According to GGA-PBE, trigonal GaIn₂AsSb₂ in P3m1, No. 156 has a calculated VBM–CBM gap of 0.0 eV.
At the GGA-PBE level, the (010) surface of VMoH in Cm (7.9 Å film) shows a calculated VBM–CBM gap of 0.0 eV.